Simulation summary

When a rutile cell of 16 TiO2 formula units in which 1 Bi and 1 Ta occupy Ti sites (stress-free P1 structure, lowest-energy arrangement identified) is calculated with r2SCAN+rVV10 (remark: not checked against measurements; the rutile cell can't hold a distortion that may lower it), the mean distance between titanium and its coordinating neighbours is 1.956 Å, the smallest nearest-neighbor distance around Ti is 1.857 Å, the effective co-ordination number of titanium is 5.8, the Δr_max(Ti) from the ideal site is 0.15 Å, the mean distance between bismuth and its coordinating neighbours is 2.244 Å and the smallest nearest-neighbor distance around Bi is 2.217 Å. We ran r2SCAN+rVV10 on rutile TiO2 with 3 V for Ti and 1 Li for Ti in 16 formula units (lowest arrangement found, stress-free, space group P1) (remark: not checked against measurements) and found that its mean distance between titanium and its coordinating neighbours is 1.944 Å, its smallest nearest-neighbor distance around Ti is 1.776 Å, its effective co-ordination number of titanium is 5.8, its Δr_max(Ti) from the ideal site is 0.19 Å, its mean distance between vanadium and its coordinating neighbours is 1.778 Å and its smallest nearest-neighbor distance around V is 1.643 Å.